Computed values

* Sc$_{2}$InGaS$_{6}$ in Cm, No. 8: LDA bulk modulus B$_{0}$ 57 GPa
* GaAlP2 in R3m, at 6 GPa: GGA-PBEsol hole effective mass m$_{h}$* harmonically averaged over directions 0.279 m_e
* alpha-Ti in P63/mmc: GGA-PBE crystallographic density D$_{x}$ 4.596 g/cm3, mean nearest-neighbour distance 2.873 angstrom, lattice parameter a 2.933 angstrom, unit-cell edge length c 4.643 angstrom, average of the 12 shortest interatomic distances from the Ti site 2.903 angstrom [lab value: density = 4.506 g/cm³ (hcp, 298 K), a = 2.95, c = 4.68 Å (hcp (α), 293 K, X-ray diffraction)]
* Cd$_{3}$B$_{2}$Pb$_{3}$C$_{2}$ in P$\bar{6}$m2, No. 187, at 12 GPa: revPBE average DOS within approximately ±0.2 eV of the Fermi level 0.331 states/eV per atom